DFT results

Pb adatom on freestanding 1H-MoS2 (monolayer) with a triple S-column vacancy around one ring / HSE06+rVV10 on r2SCAN+rVV10 geometries (remark: not checked against measurements; leaving the opening costs more) / energy barrier for passing through the monolayer from the landing site 1.87 eV
bare Pt(111) surface, surface Pt atom (bonded to 9 Pt, and to Si of the adsorbate; 0.2 Å above the adsorbate-free surface's top heavy atom) beside reacted SiMe3(NHSiMe3) (split into C5H16NSi2 (on Pt) and CH3 (on Pt)), at a coverage of 0.94/nm² / r2SCAN+rVV10 (remark: other products may be lower) / smallest bonded Pt–Pt distance 2.76 Å / max. Pt-Pt bond distance 2.90 Å / bond length between surface Pt and adsorbate Si 2.30 Å
ordered Hf0.5Zr0.5O2 in Pc, nearest-neighbor Al_Zr–H_i pair, total spin moment of 0 μB in the 0 charge state and 1 μB in the -1 charge state / HSE06 (remark: one charge is never the lowest (negative U); from an extrapolated curve; such barriers missed their lab check, and real ones can be far lower) / E_b,n (classical, CC diagram, q = 0 before capture) 0.14 eV / Marcus barrier for electron capture in charge state 0 0.15 eV
Pt2Si in I4/mmm, freestanding (001) thin film (t = 1.89 nm), atomic layers: 13, termination: Si on both faces / r2SCAN / relaxed interlayer spacing d_1,2 (layers numbered from the top) 1.402 Å / relaxed interlayer spacing d_2,3 (layers numbered from the top) 1.511 Å / relaxed interlayer spacing d_3,4 (layers numbered from the top) 1.510 Å